When a neutral vacant Ge site in GeSiO4 (space group P2_1/c) (36-atom supercell) is calculated with DFT-PBE (remark: doubtful: the moment doesn't fit the electron count, so bands are partly filled on this k-mesh), the total spin moment per cell is 3.511 Bohr magnetons and the largest single-site spin moment (m_max) is 0.398 Bohr magnetons.
We ran mBJ on an Al-on-Mg substitution in wurtzite magnesium telluride (space group P6_3mc) (1 of 18 replaced) (remark: doubtful: the moment doesn't fit the electron count, so bands are partly filled on this k-mesh) and found that its total spin moment per cell is 0.750 Bohr magnetons and its largest single-site spin moment (m_max) is 0.124 Bohr magnetons.